Calculated properties

compound; space group; system; method; remark; result
CsCdF3; R-3m, rhombohedral; Ca_Cs defect, 1 in every 8, with +3% equibiaxial strain parallel to (111) in the ordered crystal's frame; PBE; doubtful: the moment doesn't fit the electron count, so bands are partly filled on this k-mesh; "calculated largest energy gap near the Fermi level 2.951 eV; calculated highest occupied to lowest unoccupied eigenvalue gap 0.000 eV"
PbSnO2; P4/nmm, tetragonal; -; PBE+D3(BJ); -; calculated E_gap 0.55 eV